DFT results

* SiO2 (amorphous), one Ne atom: transition-state theory on r²SCAN on r²SCAN+rVV10 geometries (remark: not checked against measurements; a learned potential made the glass; uncertain by an order of magnitude or more) log10 of the permeability in mol/(m s Pa) (dilute gas, 25 °C, median over 5 cells) -20.2, log10 of the permeability in mol/(m s Pa) (dilute gas, 200 °C, median over 5 cells) -17.8, log10 of the permeability in mol/(m s Pa) (dilute gas, 400 °C, median over 5 cells) -16.6, log10 of the permeability in mol/(m s Pa) (dilute gas, 900 °C, median over 5 cells) -15.3